Computed values

When the Sc-Co-Ga compound ScCoGa (C2/m) is calculated with r2SCAN, the calculated bandgap energy is 0.00 eV.